Simulation summary

Crystal & Symmetry & Method & Remark & Volume [Å³ per atom] \\
\hline
LuTlPo$_{2}$ & R$\bar{3}$m, No. 166 & PET-MAD-S 1.6 (machine-learned potential) & - & 36.6 \\
Ba$_{2}$AuO$_{2}$Br & R$\bar{3}$m, No. 166 & r²SCAN & - & 27.1 \\
Co11PbSi4 & Pm-3m & LDA & - & 10.8 \\
Zr$_{8}$CuNiGa$_{2}$ & P422, No. 89 & r2SCAN+rVV10 & - & 19.4 \\
CuIn & I4/m, No. 87 & SevenNet-0 (machine-learned potential) & doubtful: it relaxed to a cell whose proportions differ from the given one's by over 8% & 19.2 \\
Nb$_{2}$Rh$_{3}$Zn & P4/mmm, No. 123 & r²SCAN & - & 14.9 \\
Na4C4PN3 & Fmm2 & PET-OMat-S (machine-learned potential) & - & 18.7 \\
Ba6Al3GaGe2Si2 & P1 & MACE-MPA-0 (machine-learned potential) & - & 31.4 \\
zeta-V$_{4}$C$_{3}$ & - & SevenNet-0 (machine-learned potential) & - & 9.9 \\
TiWCo$_{5}$RuAl$_{4}$ & Pmmm, No. 47 & PBEsol & - & 12.3 \\
CaIn$_{2}$Zn$_{4}$ & I4/mmm, No. 139 & r²SCAN & - & 20.4 \\
YNi$_{4}$InAl$_{2}$ & C2/m, No. 12 & HSE06 & - & 15.5 \\
Sr4Zn2SbP3 & Cm & HSE06 & - & 26.9 \\
Pd$_{2}$Au$_{7}$ & P$\bar{3}$1m, No. 162 & r²SCAN & - & 17.0 \\
TiV$_{3}$Mo$_{8}$ & P$\bar{4}$m2, No. 115 & PET-OMat-S (machine-learned potential) & - & 16.4 \\
YScAuAg & F$\bar{4}$3m, No. 216 & r²SCAN & - & 21.5 \\